Computed values

When a neutral Sr vacancy in SrLaRh2N2 (space group P-4m2) (24-atom cell, from the pure elements) is calculated with r²SCAN+D3(BJ)-ATM+SOC (remark: doubtful), the formation energy is 4.31 eV.
When Sn3GeRuP4 (space group P1) is calculated with MS-PBEl, the hole mass (harmonic mean over directions) is 1.043 m_e.
When the (010) surface of LaTl5Te4 (space group C2/m) (9.2 Å film) is calculated with PET-MAD-S 1.6 (machine-learned potential), the surface energy is 0.33 J/m2.
When the ordered Zr0.75Ti0.25As(11-20) surface (space group P3m1) (5.6 Å film) is calculated with r2SCAN meta-GGA, the surface energy is 1.50 J/m2.
We ran r2SCAN meta-GGA on Zn substituting for Cu in CuPSe (space group Pnma) (1 in 8) and found that its density of states within about 0.4 eV of the Fermi level is 0.187 states/eV per atom.
We ran HSE06 hybrid DFT on the (110) surface of RuRh2Pd (space group P4/mmm) (3.8 Å film) and found that its calculated band gap is 0.00 eV.
We ran DFT (PBEsol) on a sheet of Cr2PdTe6 and found that its work function is 4.88 eV.
When Be6Mn8Si6O24SeS (space group P23) is calculated with HSE06 hybrid DFT (remark: not the ground state), the calculated band gap is 3.98 eV.
We ran r2SCAN meta-GGA on a neutral palladium-on-tin antisite (site 3 of 3) in Sr2Pd3InSn4 (space group P-4m2) (30-atom cell) and found that its density of states within about 0.4 eV of the Fermi level is 0.439 states/eV per atom.
We ran DFT (PBEsol) on ZrNbO4 (space group I41md) and found that its density of states within about 0.4 eV of the Fermi level is 0.494 states/eV per atom.
We ran r²SCAN+D3(BJ)+SOC on Ta3VS10 (space group Pm) and found that its volume is 26.9 Å³/atom.
When Ta4CN (space group C2/m) is calculated with r2SCAN meta-GGA, the density of states within about 0.4 eV of the Fermi level is 0.372 states/eV per atom.
We ran SevenNet-l3i5 (machine-learned potential) on neutral interstitial cesium in CsMnBiCl6 (space group P312) (27-atom cell, from the pure elements) and found that its formation energy is -1.99 eV.
We ran MACE-MPA-0 (machine-learned potential) on In4Sn4Bi3Sb (space group P3m1) and found that its volume is 30.9 Å³/atom.
When Hf substituting for Ti (6-fold site) in Ti5CuSb2 (space group I4/mcm) (5% Hf) is calculated with r²SCAN+SOC, the density of states within about 0.4 eV of the Fermi level is 1.059 states/eV per atom.
We ran DFT (PBEsol) on Nb5Mo4 (space group I4/mmm) and found that its formation energy is -0.11 eV/atom.
When a neutral La vacancy in La2Rh3Al (space group R-3m) (24-atom cell) is calculated with r2SCAN meta-GGA, the density of states within about 0.4 eV of the Fermi level is 0.440 states/eV per atom.
We ran N12-SX on an ultrathin sheet of YHSe2 (space group P21/m) (2 layers) and found that its ionization potential is 6.45 eV.
We ran r2SCAN meta-GGA on hafnium-site gallium in hafnium disilicide (HfSi2) (space group C2/c) (1 in 10) and found that its density of states within about 0.4 eV of the Fermi level is 0.253 states/eV per atom.
When Ni8PtSi3 (space group P1) (close pair) is calculated with DFT (PBEsol) (remark: doubtful: the cells may differ in a second way, such as a distortion that only some of them made, so their differences needn't come from the stated change), the interaction energy of the pair (negative for attraction) is -0.129 eV.
When the Nb3W2Mo4(10-10) surface (space group P-3m1) (3.9 Å film) is calculated with r2SCAN meta-GGA, the surface energy is 3.12 J/m2.
We ran r²SCAN+D3(BJ) on Ti2Sn3S6Se4 (space group C2/m) and found that its formation energy is -0.84 eV/atom.
When the (010) facet of scrutinyite (plumbic oxide) (11.9 Å film) is calculated with DFT (PBEsol), the calculated smallest direct gap is 0.332 eV.
We ran r2SCAN meta-GGA on the TiTaW2(010) surface (space group Imm2) (9.0 Å film) and found that its work function is 4.81 eV.
When titanium-site bismuth in SnB2TiO6 (space group R-3) (1 in 4) is calculated with HSE06 hybrid DFT (remark: doubtful: the cells may differ in a second way, such as a distortion that only some of them made, so their differences needn't come from the stated change), the substitution energy is 6.63 eV.
When LaCrCl5F (space group I4mm) is calculated with r2SCAN meta-GGA, the largest spin moment on one atom is 2.562 μB.
We ran HSE06 hybrid DFT on the (100) surface of Ti3Ag (space group P4/nmm) (7.2 Å film) and found that its calculated band gap is 0.00 eV.
When titanium-site magnesium in dititanium carbide (Ti2C) (space group I41/amd) (1 in 16) is calculated with r2SCAN meta-GGA, the density of states within about 0.4 eV of the Fermi level is 0.555 states/eV per atom.
When the ScIr2Ga4(0001) surface (space group R-3m) (13.8 Å film) is calculated with vdW-DF-cx, the density of states within about 0.2 eV of the Fermi level is 0.529 states/eV per atom.
We ran BEEF-vdW on tin-site indium in Rh7Sn (space group Fm-3m) (1 in 4) and found that its density of states within about 0.4 eV of the Fermi level is 1.138 states/eV per atom.
When BeZn2CdSeTe3 (space group Cm) is calculated with PET-OMAD-S (machine-learned potential), the volume is 26.4 Å³/atom.
When the MoCo3Al2(110) surface (space group P4/mmm) (9.7 Å film) is calculated with HSE06 hybrid DFT (remark: doubtful: it includes the strain energy of another functional's geometry), the surface energy is 2.84 J/m2.